Calculated properties

loss of one O atom from adsorbed MoOCl4 to the Mo(321) surface, leaving MoCl4* and O*, at a silicon precoverage of 5.4 atoms per nm², lateral cell area: 1.11 nm² / harmonic transition-state theory on rev-vdW-DF2 (remark: this method missed its lab check on clean surfaces' barriers; the barrier may be too high, as the path starts above the reactants' lowest state; may be too fast, as any rise to the separated fragments isn't counted; further bonds break past the saddle) / log10 of the reactive sticking probability at 300 °C: 0.0
the reaction CH3CH2I* → CH2CH2I* + H* on Ru(0001) precovered with 2.9 PF3 per nm², 1.02 nm² cell / harmonic transition-state theory on RPBE//rev-vdW-DF2 (remark: any barrier to entering the layer is left out) / log10 of the probability of reaction per impinging gas molecule at 300 °C, provided the layer does not block it: -11.8
reaction Rh(C2H4)2(acac)* → Rh(C2H4)(acac)* + C2H4* on Rh(211) precovered with 7.9 O per nm², 1.78 nm² cell, acac: acetylacetonate / harmonic transition-state theory on rev-vdW-DF2 (remark: this method missed its lab check on clean surfaces' barriers; the surface itself rearranges; any barrier to entering the layer is left out; DFT didn't follow the whole path; may be too fast, as any rise to the separated fragments isn't counted) / log10 of the probability of reaction per impinging gas molecule at 300 °C, provided the layer does not block it: -2.9